Calculations on NiSe (nickel selenide) in P4/nmm with rev-vdW-DF2 yield a density of states within about 0.2 eV of the Fermi level of 1.135 states/eV per atom and a mean Fermi velocity of 3.020 10⁵ m/s.
With hybrid DFT (HSE06), we obtain for PbTiO<sub>2</sub>Se in P4/mmm (remark: doubtful: the step to a band edge, which was taken from another method's bands, may not hold here) a theoretical band gap of 0.48 eV.
With DFT-PBE, we obtain for fcc titanium a bulk modulus of 109 GPa. When Ti (phase not stated) is measured, the bulk modulus is 109.5 GPa (80 K).
With PBE0@PBE, we obtain for RbLaF<sub>4</sub> in R-3m (biaxially strained by +1.6% in the (0001) plane) (remark: doubtful: the result may have an error that comes from the set-up or the analysis) a theoretical smallest direct gap of 11.66 eV.
Calculations on rhombohedral BaTiO3 in R3m with DFT-PBE yield a theoretical smallest direct gap of 2.699 eV. As measured, BaTiO3 (tetragonal, P4mm) has a smallest direct gap of 3.05 eV (single crystal, 298 K, from k^2 extrapolation, optical absorption edge).
With DFT-PBE, we obtain for HfWZr<sub>2</sub>S<sub>8</sub> in C2/m a density of 5.015 g/cm³, a mean distance to the nearest neighbour of 2.491 Å, a lattice constant a of 12.08 Å, a lattice constant b of 7.384 Å, a lattice constant c of 7.060 Å and a β of the conventional cell of 122.6 °.
With DFT (LDA), we obtain for ordered Sn<sub>0.625</sub>Ge<sub>0.375</sub>O in Cm (1 GPa) a theoretical smallest direct gap of 1.700 eV.
Calculations on Cu<sub>2</sub>Te (copper(I) telluride) in Fm-3m with DFT-PBE yield a density of 7.178 g/cm³, a mean distance to the nearest neighbour of 2.675 Å, a lattice constant a of 6.177 Å and a mean distance from the Te site to its 8 nearest neighbours of 2.675 Å. Measurements on it find a = 6.1 Å (fcc cubic). Measurements on Cu2Te (hexagonal, P6/mmm) find a density of 7.41 g/cm³ (calculated density).